DFT results

Calculations on an ultrathin sheet of InTe (with the lattice vectors of InSe) with DFT (PBE) yield a calculated min. direct gap of 1.867 eV.